Simulation summary

Formula	Space group	Case	Method	Remark	Result
the reaction Ni(CO)4* → Ni(CO)3* + CO* on Ni/Si-terminated NiSi(111) precovered with 3.5 CH3 per nm²	-	1.16 nm² cell	optB88-vdW//rev-vdW-DF2	the same calculation in rev-vdW-DF2 missed its lab check on clean surfaces' barriers; the layer rearranges into a higher form than its reference, and a lower one may exist; it binds differently on the clean surface; the clean surface's value is doubtful	coverage-induced shift of the transition-state energy from its clean-surface value, both relative to the gas phase 0.84 eV
ScF3(100) at its sixfold site	-	reaction Sc(NMe2)* + F* + Ga(NMe2)3(g) → Sc(NMe2)2* + GaF(NMe2)2(g) at a top Sc atom (originally bonded to 6 F), 1.62 nm² cell	HSE06-D3(BJ)//r2SCAN+rVV10	not checked against measurements; a state may be metastable	reaction energy for uptake of the ligand 0.62 eV
beta-Si3N4	P63/m	Rh on Si's site, charge +1	r²SCAN	-	on-site spring constant k_min of rhodium in the most compliant direction 18.5 eV/Å²; intermediate principal value of the onsite force-constant tensor Φ_ii of the rhodium atom 31.5 eV/Å²; on-site IFC of Rh (stiffest axis) 42.5 eV/Å²
GaN (P63mc) with Ca on 6.25% of the Ga sites (2.7×10²¹ cm⁻³)	-	periodic array of neutral dopants, at the undoped r2SCAN lattice, no spin-orbit coupling	LAK on r2SCAN geometries	not checked against measurements	mag. moment/dopant 1 μ_B; μ(Ca) 0.06 μ_B; spin moment on the atoms adjacent to Ca 0.70 μ_B